DFT results

Q: What does DFT (PBEsol) give for MoN2Nb3 [#156]?
A: The elastic constant C33 is 430.8 GPa, the elastic constant C44 is 105.4 GPa, the Poisson's ratio (Hill average) is 0.298, the longitudinal speed of sound in a polycrystal is 7.013 km/s, the transverse speed of sound in a polycrystal is 3.761 km/s and the elastic Debye temperature is 530.4 K.

Q: What does r2SCAN meta-GGA give for Al5Ir2Nb [#139]?
A: The elastic constant C33 is 258.8 GPa, the elastic constant C44 is 108.6 GPa, the Poisson's ratio (Hill average) is 0.233, the longitudinal speed of sound in a polycrystal is 6.077 km/s, the transverse speed of sound in a polycrystal is 3.587 km/s and the elastic Debye temperature is 481.0 K.

Q: What does r2SCAN meta-GGA give for BIrO3 [#167]?
A: The elastic constant C33 is 239.7 GPa, the elastic constant C44 is 137.7 GPa, the Poisson's ratio (Hill average) is 0.308, the longitudinal speed of sound in a polycrystal is 6.606 km/s, the transverse speed of sound in a polycrystal is 3.483 km/s and the elastic Debye temperature is 551.5 K.

Task: estimate the DFT (PBEsol) result for Ta4AlW5 [P4/mmm].
Answer: elastic constant C33 414.4 GPa, elastic constant C44 77.30 GPa, Poisson's ratio (Hill average) 0.340, longitudinal speed of sound in a polycrystal 4.677 km/s, transverse speed of sound in a polycrystal 2.301 km/s and elastic Debye temperature 303.6 K

Task: estimate the HSE06 hybrid DFT result for CaCo2Sn2 [#139].
Answer: elastic constant C33 143.7 GPa, elastic constant C44 36.47 GPa, Poisson's ratio (Hill average) 0.279, longitudinal speed of sound in a polycrystal 4.657 km/s, transverse speed of sound in a polycrystal 2.577 km/s and elastic Debye temperature 316.8 K

Task: estimate the DFT (PBEsol) result for Ag2AlLiSc4 [#166].
Answer: elastic constant C33 138.6 GPa, elastic constant C44 28.85 GPa, Poisson's ratio (Hill average) 0.308, longitudinal speed of sound in a polycrystal 5.045 km/s, transverse speed of sound in a polycrystal 2.657 km/s and elastic Debye temperature 328.7 K

Task: estimate the HSE06 hybrid DFT result for Ba2SbBr [R-3m] (on the lattice of Ba2BiBr).
Answer: elastic constant C33 22.80 GPa, elastic constant C44 10.49 GPa, Poisson's ratio (Hill average) 0.258, longitudinal speed of sound in a polycrystal 2.722 km/s, transverse speed of sound in a polycrystal 1.554 km/s and elastic Debye temperature 145.7 K

Q: What does DFT (PBEsol) give for CdCu2O2Se2Sr2 [#139] (using the Sr2Cu2ZnO2Se2 cell parameters)?
A: The elastic constant C33 is 118.5 GPa, the elastic constant C44 is 22.16 GPa, the Poisson's ratio (Hill average) is 0.347, the longitudinal speed of sound in a polycrystal is 4.917 km/s, the transverse speed of sound in a polycrystal is 2.382 km/s and the elastic Debye temperature is 313.6 K.

Task: estimate the DFT-LDA result for BiCsZn [#129].
Answer: elastic constant C33 31.80 GPa, elastic constant C44 5.63 GPa, Poisson's ratio (Hill average) 0.287, longitudinal speed of sound in a polycrystal 2.237 km/s, transverse speed of sound in a polycrystal 1.222 km/s and elastic Debye temperature 126.9 K

Q: What does HSE06 hybrid DFT give for Zr2RuSi3 [P63/mmc]?
A: The elastic constant C33 is 376.6 GPa, the elastic constant C44 is 111.3 GPa, the Poisson's ratio (Hill average) is 0.268, the longitudinal speed of sound in a polycrystal is 6.976 km/s, the transverse speed of sound in a polycrystal is 3.926 km/s and the elastic Debye temperature is 525.8 K.

Task: estimate the SOGGA result for CuNb2Sb3 [#115].
Answer: elastic constant C33 257.6 GPa, elastic constant C44 91.61 GPa, Poisson's ratio (Hill average) 0.246, longitudinal speed of sound in a polycrystal 5.359 km/s, transverse speed of sound in a polycrystal 3.111 km/s and elastic Debye temperature 384.6 K

Task: estimate the DFT (PBEsol) result for La2Ni4P3 [#119].
Answer: elastic constant C33 246.3 GPa, elastic constant C44 66.99 GPa, Poisson's ratio (Hill average) 0.292, longitudinal speed of sound in a polycrystal 5.777 km/s, transverse speed of sound in a polycrystal 3.133 km/s and elastic Debye temperature 414.1 K

Task: estimate the r2SCAN meta-GGA result for RbAgSiCl6 [P312].
Answer: elastic constant C33 16.16 GPa, elastic constant C44 7.40 GPa, Poisson's ratio (Hill average) 0.367, longitudinal speed of sound in a polycrystal 2.903 km/s, transverse speed of sound in a polycrystal 1.329 km/s and elastic Debye temperature 144.4 K

Task: estimate the DFT (PBEsol) result for AgAlO4Si [#82].
Answer: elastic constant C33 117.2 GPa, elastic constant C44 37.27 GPa, Poisson's ratio (Hill average) 0.335, longitudinal speed of sound in a polycrystal 5.677 km/s, transverse speed of sound in a polycrystal 2.826 km/s and elastic Debye temperature 397.2 K

Task: estimate the r2SCAN meta-GGA result for Gd3OZr [#115].
Answer: elastic constant C33 105.0 GPa, elastic constant C44 52.78 GPa, largest spin moment on one atom 7.152 μB, Poisson's ratio (Hill average) 0.254, longitudinal speed of sound in a polycrystal 3.760 km/s and transverse speed of sound in a polycrystal 2.160 km/s

Task: estimate the HSE06 hybrid DFT result for ZrAuGa [P63/mmc].
Answer: elastic constant C33 145.3 GPa, elastic constant C44 55.59 GPa, Poisson's ratio (Hill average) 0.303, longitudinal speed of sound in a polycrystal 4.458 km/s, transverse speed of sound in a polycrystal 2.368 km/s and elastic Debye temperature 299.6 K